Calculated properties

Cs3Ge2S4 [No. 15] / r2SCAN+rVV10 / plasma frequency 1.46 eV / rms Fermi velocity 2.73 ×10⁵ m/s / resistivity times mean free path 65.1 ×10⁻¹⁶ Ω m² / lowest plasma frequency 0.51 eV / highest plasma frequency 2.15 eV / resistivity times mean free path along best axis 31.2 ×10⁻¹⁶ Ω m²
Eu3ReO6 [No. 14] / DFT (r2SCAN) / plasma frequency 0.62 eV / rms Fermi velocity 0.50 ×10⁵ m/s / resistivity times mean free path 68.8 ×10⁻¹⁶ Ω m² / lowest plasma frequency 0.54 eV / highest plasma frequency 0.67 eV / resistivity times mean free path along best axis 60.0 ×10⁻¹⁶ Ω m²
YSc2AgN [No. 123] / DFT (r2SCAN) / plasma frequency 2.35 eV / rms Fermi velocity 2.52 ×10⁵ m/s / resistivity times mean free path 26.8 ×10⁻¹⁶ Ω m² / lowest plasma frequency 1.99 eV / highest plasma frequency 2.52 eV / resistivity times mean free path along best axis 24.3 ×10⁻¹⁶ Ω m²
BaCa2Pd9 [No. 166] / DFT (r2SCAN) / plasma frequency 2.76 eV / rms Fermi velocity 2.59 ×10⁵ m/s / resistivity times mean free path 19.2 ×10⁻¹⁶ Ω m² / lowest plasma frequency 2.05 eV / highest plasma frequency 3.06 eV / resistivity times mean free path along best axis 15.4 ×10⁻¹⁶ Ω m²
GaTi5S8 [No. 12] / DFT (r2SCAN) / plasma frequency 1.45 eV / rms Fermi velocity 1.94 ×10⁵ m/s / resistivity times mean free path 48.3 ×10⁻¹⁶ Ω m² / lowest plasma frequency 0.90 eV / highest plasma frequency 1.93 eV / resistivity times mean free path along best axis 28.8 ×10⁻¹⁶ Ω m²
Ti6Co5Ir [No. 71] / DFT (r2SCAN) / plasma frequency 3.49 eV / rms Fermi velocity 3.27 ×10⁵ m/s / resistivity times mean free path 14.2 ×10⁻¹⁶ Ω m² / lowest plasma frequency 3.32 eV / highest plasma frequency 3.68 eV / resistivity times mean free path along best axis 12.5 ×10⁻¹⁶ Ω m²
La3YMg [No. 12] / DFT (r2SCAN) / plasma frequency 2.10 eV / rms Fermi velocity 2.62 ×10⁵ m/s / resistivity times mean free path 31.3 ×10⁻¹⁶ Ω m² / lowest plasma frequency 1.73 eV / highest plasma frequency 2.58 eV / resistivity times mean free path along best axis 22.9 ×10⁻¹⁶ Ω m²
Ti4SnC2Sb [No. 187] / DFT (r2SCAN) / plasma frequency 4.44 eV / rms Fermi velocity 4.65 ×10⁵ m/s / resistivity times mean free path 12.0 ×10⁻¹⁶ Ω m² / lowest plasma frequency 2.57 eV / highest plasma frequency 5.12 eV / resistivity times mean free path along best axis 9.06 ×10⁻¹⁶ Ω m²
SrRuRhSb2 [No. 119] / DFT (r2SCAN) / plasma frequency 3.65 eV / rms Fermi velocity 5.17 ×10⁵ m/s / resistivity times mean free path 20.1 ×10⁻¹⁶ Ω m² / lowest plasma frequency 3.14 eV / highest plasma frequency 4.51 eV / resistivity times mean free path along best axis 14.8 ×10⁻¹⁶ Ω m²
Sr2Pt3Zn [No. 194] / DFT (r2SCAN) / plasma frequency 3.62 eV / rms Fermi velocity 4.55 ×10⁵ m/s / resistivity times mean free path 19.5 ×10⁻¹⁶ Ω m² / lowest plasma frequency 3.55 eV / highest plasma frequency 3.75 eV / resistivity times mean free path along best axis 17.7 ×10⁻¹⁶ Ω m²
CoSn4 [No. 123] / DFT (r2SCAN) / plasma frequency 3.67 eV / rms Fermi velocity 5.54 ×10⁵ m/s / resistivity times mean free path 21.7 ×10⁻¹⁶ Ω m² / lowest plasma frequency 3.64 eV / highest plasma frequency 3.73 eV / resistivity times mean free path along best axis 19.2 ×10⁻¹⁶ Ω m²
CaYGa4 [No. 119] / DFT (r2SCAN) / plasma frequency 4.31 eV / rms Fermi velocity 5.72 ×10⁵ m/s / resistivity times mean free path 15.7 ×10⁻¹⁶ Ω m² / lowest plasma frequency 3.82 eV / highest plasma frequency 4.54 eV / resistivity times mean free path along best axis 14.0 ×10⁻¹⁶ Ω m²
Mg3Cu4P4 [No. 71] / DFT (r2SCAN) / plasma frequency 2.76 eV / rms Fermi velocity 4.54 ×10⁵ m/s / resistivity times mean free path 31.2 ×10⁻¹⁶ Ω m² / lowest plasma frequency 2.17 eV / highest plasma frequency 3.14 eV / resistivity times mean free path along best axis 24.7 ×10⁻¹⁶ Ω m²
MgPdAuIn [No. 216] / DFT (r2SCAN) / plasma frequency 8.07 eV / rms Fermi velocity 12.5 ×10⁵ m/s / resistivity times mean free path 9.47 ×10⁻¹⁶ Ω m²
Mn2NbSi [No. 225] / DFT (r2SCAN) / plasma frequency 3.42 eV / rms Fermi velocity 4.37 ×10⁵ m/s / resistivity times mean free path 18.7 ×10⁻¹⁶ Ω m² / spin polarisation of current 23 %
Gd2RuAl3 [No. 194] / DFT (r2SCAN) / plasma frequency 2.78 eV / rms Fermi velocity 3.32 ×10⁵ m/s / resistivity times mean free path 22.9 ×10⁻¹⁶ Ω m² / lowest plasma frequency 2.78 eV / highest plasma frequency 2.79 eV / resistivity times mean free path along best axis 22.0 ×10⁻¹⁶ Ω m²